wurtzite GaN (P63mc), Cd on Ga's site next to Si on Ga's site, charge 0, C1 symmetry, local vibrational mode: the 10th highest of 10 found about its light atoms, in a phonon gap by r2SCAN meta-GGA (remark: the defect has a further local mode, which wasn't calculated) → fraction of the mode's kinetic energy localized on the defect's Si atom 0.40, fraction of the mode's kinetic energy on an N atom 1.78 Å from the defect's Si (larger fraction of 2 such atoms) 0.12, modal KE fraction (N neighbour, 1.73 Å from defect Si) 0.09, kinetic energy distribution (KED) fraction for the more weakly contributing of 2 N atoms located 1.78 Å from the defect Si 0.06, modal KE fraction (N neighbour, 1.79 Å from defect Si) 0.05, angle of the mode eigenvector to the crystallographic c axis at the defect's silicon atom 71 degrees
wurtzite AlN, nitrogen–boron complex (N_i–B_Al), charge +2, Cs symmetry, local vibrational mode: the 2nd highest of 5 by r2SCAN meta-GGA → fraction of the mode's kinetic energy localized on the defect's B atom 0.64, fraction of the mode's kinetic energy on an N atom 1.47 Å from the defect's B (larger fraction of 2 such atoms) 0.16, kinetic energy distribution (KED) fraction for the more weakly contributing of 2 N atoms located 1.47 Å from the defect B 0.16, angle of the mode eigenvector to the crystallographic c axis at the defect's boron atom 90 degrees